Calculated properties

hafnium diboride (HfB₂) (P6/mmm), C at a vacancy trap on the Hf sublattice, C in 3-fold B coordination, displaced host B, vacancy-formation cost included, C sourced from CH₄ → H₂ release, removed Hf to elemental Hf / DFT-r2SCAN (remark: not checked against measurements) / solution energy (without zero-point energy): 10.16 eV / solution energy (with zero-point energy): 9.60 eV
CoSi (P213), N trapped at a vacancy of Co, N next to 3 Si and 1 Co, including the vacancy's formation, N taken from NH3 with release of H2, removed Co referred to the pure element / RPBE on rescaled r2SCAN geometries (remark: not checked against measurements) / solution energy (without zero-point energy): 4.56 eV / solution energy (with zero-point energy from r2SCAN): 4.16 eV
hafnium (Hf) (P6₃/mmc), tin on a lattice site / PBEsol on r2SCAN geometries (remark: not checked against measurements) / solution energy (against bulk Sn): -0.92 eV
vanadium aluminum carbide (V₂AlC) (P6₃/mmc), interstitial palladium atom / optB86b-vdW on r2SCAN geometries (remark: not checked against measurements) / solution energy (against bulk Pd): 1.94 eV
Rh atom inserted into amorphous GeSe₂, net charge 0, mean of per-cell minimum-energy sites / DFT-r2SCAN (remark: not checked against measurements; a learned potential made the glass; the guest binds to a flaw of the glass in some cells; an electronic state is unsure) / solution energy (against bulk Rh): -0.76 eV / solution energy (against a free Rh atom): -6.17 eV
niobium disilicide (NbSi₂) (P6₂22), potassium substituting for niobium, chemical potentials bounded by the elemental phases or spontaneous vacancy formation, competing compounds not considered / optB86b-vdW on r2SCAN geometries (remark: not checked against measurements) / solution energy (Nb-rich, K from bulk K): 6.57 eV / solution energy (Si-rich, K from bulk K): 4.98 eV
Co atom inserted into amorphous ZrSiO₄, charge state +2, E_F at midgap, averaged over the lowest-energy site of each cell / DD-PBE0 on r2SCAN geometries (remark: not checked against measurements; a learned potential made the glass) / solution energy (against a free Co atom): -4.57 eV
niobium carbide (NbC) (Fm3̄m), interstitial tantalum atom / optB86b-vdW on r2SCAN geometries (remark: not checked against measurements; it pushes an atom of Nb off its site) / solution energy (against bulk Ta): 10.06 eV
an extra Co atom in amorphous Y2Si2O7, charge 0, mean over cells' lowest sites / DFT-r2SCAN (remark: not checked against measurements; a learned potential made the glass; the glass settled further in some cells) / solution energy (against bulk Co): 2.68 eV / solution energy (against a free Co atom): -1.95 eV
Na atom inserted into amorphous Y₂O₃, charge state +1, E_F at midgap, averaged over the lowest-energy site of each cell / DFT-r2SCAN (remark: not checked against measurements; a learned potential made the glass; the glass settled further in some cells) / solution energy (against bulk Na): -1.51 eV
TiAlN₂ (I4₁/amd), interstitial iridium atom, alloy with an ordered atomic arrangement / DFT-r2SCAN (remark: not checked against measurements) / solution energy (against bulk Ir): 9.40 eV
an extra Ni atom in amorphous SiO2 with one OH group to six Si, charge -1, Fermi level at mid-gap, mean over cells' lowest sites / DFT-r2SCAN (remark: not checked against measurements; the glass is a bond-switching model; the glass settled further in some cells) / solution energy (against bulk Ni): 4.00 eV / solution energy (against a free Ni atom): -0.60 eV
GeSe₂ (amorphous), one CH4 molecule, min.-energy site, 1 cell, d(center–nearest atom) = 3.45 Å in pristine glass, min. contact d(H···Se) = 2.98 Å / PBE0-D3(BJ) on r2SCAN+rVV10 geometries (remark: not checked against measurements; a learned potential made the glass) / solution energy (from the free gas, negative if bound): -0.33 eV
ScAl (Pm3̄m), S at a vacancy trap on the Al sublattice, 1 Al and 4 Sc around the S atom, energy to form the vacancy counted, S₂ gas as the S source, removed Al placed in a pure Al reservoir / DFT-r2SCAN (remark: not checked against measurements) / solution energy (without zero-point energy): -1.08 eV / solution energy (with zero-point energy): -1.05 eV
As₂Se₃ (amorphous), one CH4 molecule, min.-energy site, 1 cell, d(center–nearest atom) = 2.63 Å in pristine glass, min. contact d(H···Se) = 2.70 Å / PBE0-D3(BJ) on r2SCAN+rVV10 geometries (remark: not checked against measurements; a learned potential made the glass) / solution energy (from the free gas, negative if bound): -0.14 eV
nickel disilicide (NiSi₂) (Fm3̄m), scandium substituting for silicon / DFT-r2SCAN (remark: not checked against measurements) / solution energy (against bulk Sc and bulk Si): -0.68 eV